Simulation summary

Crystal	Symmetry	Case	Theory	Remark	Result	observed
TaWRu3Co3	P4mm	-	LDA	-	density of electronic states g(E) within roughly 0.2 eV on either side of the Fermi level 0.912 states/eV per atom	-
w-BN	P63mc, #186	ε_[0001] = +2%, uniaxial	non-SCC DFTB (tight binding)	-	calculated energy band gap 7.94 eV	unstrained BN (hexagonal, P63/mmc): band gap = 6.4 eV (approximate)
CdSnS2	R3m	-	PBE+D3(BJ)	doubtful	relative permittivity ε_r (electronic contribution, averaged over directions) 9.259; zero-frequency electronic refractive index (directional average) 3.043	-
Li2NbBiO6	R3, #146	under biaxial strain of +3.6% in the (0001) plane, other dimensions fixed	HSE06@PBE	-	calculated energy band gap 2.55 eV	-